Computed values

- AlClF adsorbed on Al-terminated NiAl(100): r2SCAN+rVV10//rev-vdW-DF2 (remark: the same calculation in rev-vdW-DF2 missed its lab check) formation energy (against Al(s), HCl(g), HF(g) and H2(g)) -4.20 eV
- CF3C(O)O* on Ir(100): optB88-vdW//rev-vdW-DF2 (remark: the same calculation in rev-vdW-DF2 missed its lab check) formation energy (against H2O(g), CH4(g), HF(g) and H2(g)) 3.42 eV
- SiH3SiH2 on O-precovered Ru(10-15) (8.9 O/nm²), surface cell area 1.35 nm²: rev-vdW-DF2 (remark: this method missed its lab check on clean surfaces; the layer rearranges into a higher form than its reference, and a lower one may exist; an adsorbate has partly split; an adsorbed state may be short-lived; the search may have missed a lower arrangement of the layer) formation energy (against SiH4(g) and H2(g)) -2.09 eV, change in adsorption energy from the clean surface (positive if weaker) 2.01 eV
- near-interfacial C_i defect in the SiO2-on-4H-SiC(11-20) structure, 6.3 Å into the 4H-SiC from interface 2, bonded to 1 C + 2 Si at charge +2, bonded to 1 C + 3 Si at charge -2, Fermi level at the VBM of 4H-SiC, against graphite: r²SCAN (remark: one site in one model; not checked against measurements) formation energy (charge +2) 4.59 eV, formation energy (charge +1) 5.17 eV, formation energy (charge 0) 6.36 eV, formation energy (charge -1) 8.40 eV, formation energy (charge -2) 10.78 eV